amorphous SiO2 with 4.1 OH per nm², reaction [C2H3O2]* + MoOF4 → F* + [C2H3O2]MoOF3 at a full inhibitor layer of acetic acid (bound by AcOH + OH* → C2H3O2* + H2O; 3.4 per nm²), 1.45 nm² cell, gas at 10 Pa by transition-state theory on HSE06-D3(BJ)//r2SCAN+rVV10 (remark: not checked against measurements; from a constrained structure, not a true saddle; one patch of a glass that a learned potential made; the slab has a lower form; with estimated vibrations) → activation energy for reaction out of the adsorbed state from the Arrhenius equation at 400 °C 0.79 eV, log10 of the first-order rate constant for reaction of the adsorbed species, in s⁻¹, at 400 °C 7.3, log kb (base 10, backward reaction, s⁻¹) at 400 °C 6.8, log10 γ (γ = reaction probability per collision) at 400 °C -3.2
a-Si3N4 surface bearing 4.3 NH2 groups and 4.3 NH groups per nm², reaction Mo(CO)6 → Mo(CO)5* + CO at a full inhibitor layer of 2,2,6,6-tetramethyl-3,5-heptanedione (enol) (bound by Hthd + NH2* → C11H19O2* + NH3; 1.7 per nm²), less one molecule per cell,, surface cell area 1.16 nm², p = 10 Pa by transition-state theory on ωB97M-V//r2SCAN+rVV10 (remark: not checked against measurements; its edge-sharing tetrahedra may be unusually reactive; one patch of a glass that a learned potential made; the reference layer relaxed to a lower form; the slab has a lower form; with estimated vibrations) → activation energy for reaction out of the adsorbed state from the Arrhenius equation at 250 °C 1.18 eV, log10 of the first-order rate constant for reaction of the adsorbed species, in s⁻¹, at 250 °C 0.8, log kb (base 10, backward reaction, s⁻¹) at 250 °C 8.3, log10 γ (γ = reaction probability per collision) at 250 °C -9.6